First-principles data

With DFT-PBEsol, we obtain for osmium at the ruthenium position in Ru1 V2 (I4/mmm) (1 out of 9) a DOS near EF (about ±0.4 eV) of 0.791 states/eV per atom.